DFT results

Q: What does r²SCAN + Kubo-Greenwood on PBEsol geometries give for randomly distributed N vacancies in tantalum nitride (TaN) in #187 (c = 5.9/100 per lattice site, or 12% relative to N sites only, static ions, directional average) (remark: not checked against measurements; over 15% unsure, as the sampled cells differ; unreliable and perhaps mostly an artifact, as the method gives even the perfect crystal a sizable resistivity; the host has few or slow carriers, so it may be off severalfold)?
A: The electrical resistivity in the T → 0 limit is 765 micro-ohm cm and the specific residual resistivity of the defects ρ_0/c is 130 μΩ cm per % of sites.

Q: What does HSE06-D3(BJ)//r²SCAN+rVV10 give for the etch step (*Si)GeHF2 + HF(g) → *SiH + GeHF3(g) (HF breaking the last Ge-Si back bond) on Si(111), with one H on each top Si atom (1.15 nm² cell) (remark: its k-points omit Γ, so the gap may be too wide)?
A: The lowest unoccupied orbital energy ε_LUMO of the slab relative to E_vac (post-step, any volatile product removed) is -3.42 eV.

Task: estimate the HSE result for a defect pair of Li at the Zn position and N at the O position in IGZO (InGaZnO4) in #10 (cation-ordered supercell, global-minimum configuration found per charge state) (remark: not checked against measurements).
Answer: relaxation volume (charge state +3, electron reservoir at the VBM) 14.1 Å3 and relaxation volume in charge state +3 with the Fermi level at the conduction band minimum 25.2 Å3

Q: What does rev-vdW-DF2//r²SCAN+rVV10 give for the etch step (*Ge)(*GeH)(*Si)SiH + HF(g) → (*GeH)(*Si)SiHF + *GeH (HF breaking the Si-Ge back bond) on Si0.5Ge0.5(100)-(2×1):H (one H per dimer atom) (silicon atom with starting bonds of 1.49 Å to hydrogen, 2.36 Å to silicon and 2.40 and 2.45 Å to germanium, losing the 2.40 Å bond, 1.22 nm² simulation cell) (remark: r2SCAN+rVV10 missed its lab check on barriers; one random arrangement of the alloy)?
A: The energy barrier from the adsorbed reactants to the transition state is 1.43 eV, the TS energy relative to isolated reactants is 1.22 eV and the E_a,rev is 1.48 eV.